We ran DFT-LDA on the (010) monoclinic Al₂BIn₂P₅ surface (space group Cm, no. 8) (thickness t = 7.7 Å) (remark: doubtful: it includes the strain energy of another functional's geometry) and found that its γ_surf is 0.8 J m⁻².

We ran PBE+D3(BJ) on a neutral vacancy on the S sublattice (VS) (site 7 of 7) in trigonal MoS₇SeW₃ (space group P3m1, no. 156) (48-site supercell) and found that its average outward displacement of the defect's nearest neighbors is -0.032 Å and its maximum host-atom displacement is 0.039 Å.

We ran GGA-PBEsol on the (001) tetragonal CuO₄Sr₂ surface (space group I4/mmm, no. 139) (thickness t = 18.3 Å) and found that its density of states N(E) averaged over approximately E_F ± 0.2 eV is 0.597 states/eV per atom.

We ran HSE06@PBE on a freestanding sheet of monoclinic Pt₂S₃Se₃Sn (space group Cm, no. 8) (number of layers: 2) (remark: doubtful) and found that its electron affinity is 4.6 eV.

We ran AM05 on the (11-20) surface of Al2AsBi (space group P3m1) (12.8 Å film) and found that its electron affinity is 3.6 eV.

We ran GGA-PBEsol on K-site Na (NaK) in orthorhombic potassium lanthanum fluoride (space group Pmn2₁, no. 31) (sublattice concentration 1/4) and found that its substitutional energy is 0.2 eV.

We ran PET-OMat-S (machine-learned potential) on the (112̄0) trigonal AlInSb₂ surface (space group P3m1, no. 156) (thickness t = 8.9 Å) and found that its γ_surf is 0.4 J m⁻².

We ran GGA-PBE on ZrSnSi2O8 (space group Cm) and found that its heat of formation is -2.5 eV/atom.